Simulation summary

* K₂Pd₂CoS₄ in No. 69: MACE-MPA-0 (machine-learned potential) formation enthalpy -0.70 eV per atom
* Y4Al2O in I4/mmm, (100) surface, 6.8 Å film: SOGGA (remark: doubtful: it includes the strain energy of another functional's geometry) specific surface energy 1.22 J m-2
* CoNi₃B₄ in No. 6: optPBE-vdW near-Fermi-level density of states (DOS, window half-width ≈ 0.4 eV) 0.491 states/eV per atom, mixing energy relative to CoB and NiB in the Pnma structure 4.097 meV per atom
* InGa₄AsSb₄ in No. 160, neutral Ga self-interstitial, simulation box of 30 atoms: r2SCAN near-Fermi-level density of states (DOS, window half-width ≈ 0.4 eV) 0.154 states/eV per atom